At the r2SCAN meta-GGA level, InAl5P5Sb in Cm (remark: doubtful) shows a hole effective mass (harmonic mean over directions) of 0.310 m0. According to MACE-MPA-0 (machine-learned potential), Ti2PtAl3 in #194 has a lowest Γ-point phonon frequency excluding acoustic modes (imaginary reported as negative) of 60.19 cm⁻¹. At the HSE06 hybrid DFT level, GaO in #44 shows an a of 3.089 Å, a length of lattice vector b of 8.209 Å, a unit-cell parameter c of 4.898 Å, a crystal density of 4.585 g/cc and an avg. NN distance r_NN of 1.894 Å. At the DFT (PBEsol) level, Ti2NbCo4Ge4 in #71 (+0.75% (010) biaxial strain) shows a density of states N(E) averaged over approximately E_F ± 0.4 eV of 0.765 states/eV per atom, an energy relative to the unstrained structure of 1.584 meV per atom and a mean in-plane normal stress in the tension-positive convention of 2.484 GPa.